DFT results

Calculations on Li4HF3 in Pm-3m (+0.75% uniaxial strain along [111]) with rSCAN yield a hole effective mass (harmonic mean over directions) of 2.154 m_e. Calculations on HfMo2O8 in P-3m1 with DFT (PBEsol) yield a hole effective mass (harmonic mean over directions) of 4.308 m_e. Calculations on RuAsSe in P21/c with r2SCAN meta-GGA yield a hole effective mass (harmonic mean over directions) of 0.908 m_e. Calculations on monoclinic Cd3Hg2ZnTe6 in No. 8 with DFT (PBEsol) (remark: doubtful: the gap is so narrow that the bands may be inverted) yield a hole effective mass (harmonic mean over directions) of 0.066 m_e. Calculations on trigonal BiGaTeO6 in No. 149 with MS2 yield a hole effective mass (harmonic mean over directions) of 0.567 m_e. Calculations on rhombohedral TiSn3S7Se in No. 160 with r2SCAN meta-GGA (remark: doubtful) yield a hole effective mass (harmonic mean over directions) of 0.953 m_e. With r2SCAN meta-GGA, we obtain for monoclinic C9H9ClO3 in No. 4 (at 1 GPa) a hole effective mass (harmonic mean over directions) of 2.248 m_e. Calculations on monoclinic GeH3BCl5PSi in No. 11 (at 1 GPa) with r²SCAN+rVV10 (remark: doubtful) yield a hole effective mass (harmonic mean over directions) of 1.767 m_e. With rVV10, we obtain for monoclinic C10H10Br4N2Zn in No. 14 (remark: doubtful) a hole effective mass (harmonic mean over directions) of 5.615 m_e. With GLLB-SC, we obtain for Mg2HgZnS4 in I-42m (+2.25% shear strain between [100] and [001]) a hole effective mass (harmonic mean over directions) of 0.563 m_e. Calculations on triclinic C6H8B2Te4 in No. 2 (at 1 GPa) with r²SCAN+D3(BJ) yield a hole effective mass (harmonic mean over directions) of 1.137 m_e. With r²SCAN+SOC, we obtain for MgZn3Se4 in P-43m (on the lattice of MgZn3Po4) a hole effective mass (harmonic mean over directions) of 0.228 m_e.